DFT results

crystal; symmetry; case; method; remark; electron affinity (EA) [eV]
ordered Sr₀.₂₅Ca₀.₇₅F₂(110) surface; Pm3̄m, cubic; SrCaF₄-terminated, with Ca₂F₄ beneath, from the bulk band edges; r2SCAN; -; -0.44
Ag1 Se4 Sn2 Y1(001) surface; P2/m, monoclinic; terminated by a half layer of Sn, with 2 Se beneath, from the bulk band edges; r2SCAN+rVV10; -; 3.23
thiospinel CoRh2S4; Fd-3m; (311) surface, ending in Rh over 3 S, from the bulk band edges; r2SCAN; -; 4.87
skutterudite Co2Ge3S3; R-3; (10-11) surface, ending in GeS2 over Ge, from the bulk band edges; HSE06; -; 3.66
HfVO4; I41md; (310) surface, ending in O over O and HfV, from the bulk band edges; r2SCAN+U; -; 5.06
BaBi2O6; Fddd; (011) surface, ending in O over O and Bi, from the bulk band edges; r2SCAN; -; 5.72
AlCrF6; R-3; (0001) surface, ending in half a plane of Cr over 3 F, from the bulk band edges; r2SCAN+U; -; 5.53
calcium ferrite-type CaAl₂O₄(001) surface; -; O-terminated, with CaO beneath, from the bulk band edges; HSE06; -; 0.90
Cs2 Te2(110) surface; Pbam, orthorhombic; Cs-terminated, with Te beneath, from the bulk band edges; HSE06; -; 0.87
Al2 S4 Sr1(001) surface; Fddd, orthorhombic; terminated by a half layer of Sr, with S beneath, from the bulk band edges; r2SCAN; -; 0.60
Pt3 S8 V2(010) surface; Pbam, orthorhombic; S-terminated, with Pt and S beneath, from the bulk band edges; r2SCAN; -; 5.24
Ag5 Bi1 O4(101̄) surface; P2₁/c, monoclinic; terminated by a half layer of Ag, with O, O, Ag₂Bi, Ag₂O₄, Ag₂Bi, O, O and 4 Ag beneath, from the bulk band edges; HSE06; -; 2.85
AgAlTeS; I212121; (101) surface, ending in Ag over S, from the bulk band edges; HSE06; -; 3.97
Cu2 La2 O5(110) surface; Pbam, orthorhombic; terminated by a half layer of O, with La beneath, from the bulk band edges; HSE06; -; 1.54
Al2 Ba1 O4(001) surface; P2₁2₁2₁, orthorhombic; Ba₂O₂-terminated, with Al₂O₃ beneath, from the bulk band edges; HSE06; -; 0.06
orthorhombic perovskite TmFeO₃(100) surface; -; terminated by 2 O, with Tm beneath, from the bulk band edges; HSE06; 4f levels left out; 3.24